The band of the symmetric N-C stretch of CH3 bonded to N (2 modes per cell) at the reacting site after the step O-H* + Mo(NMe2)4 → O-Mo(NMe2)3* + HNMe2 on Q³ α-cristobalite SiO₂(101) surface (4.9 SiOH nm⁻²) (computational cell 1.6 nm² in area) was studied in rev-vdW-DF2 (remark: the product may have lower forms), where its mean length of the stretching bonds equals 1.469 Å.

Within r2SCAN+rVV10, the band of the O-H stretch of OH bonded to Mo (one mode per cell) at the reacting site after the step O-MoO2Cl* + H2O → O-MoO2(OH)* + HCl (earlier: MoO2Cl2 binds at O-H and loses Cl as HCl) on hydroxylated m-HfO₂(-111) with 2.3 terminal and 2.3 bridging OH groups per nm² (computational cell 1.3 nm² in area) (remark: the product may have lower forms) is found to have a mean length of the stretching bonds of 0.963 Å and a Cartesian force constant between the bond's two atoms (along the bond) of 49.7 eV/Å².